DFT results

formula; case; functional; remark; initial-state O 1s core-level binding energy shift relative to the O average in the defect-free film [eV]; initial-state ΔBE(O 1s) vs. the same atom without the defect [eV]
low-density a-InGaZnO₄ (ρ = 5.24 g/cm³); "O atom (bonded to 1 Ga and 2 Zn; 3.39 Å from the defect) at an O vacancy holding one H (charge +1; as H on metal; the missing O was bonded to 2 Ga and 1 Zn; nearest metals Ga at 1.8 Å, Ga at 1.9 Å, Zn at 2.6 Å, Zn at 3.0 Å and Zn at 3.2 Å)"; r²SCAN; "not checked against measurements; a learned potential made the glass; without the cell's charged background, about 0.2 eV higher per unit of positive charge; with the core hole its sign may differ"; -0.59; -0.03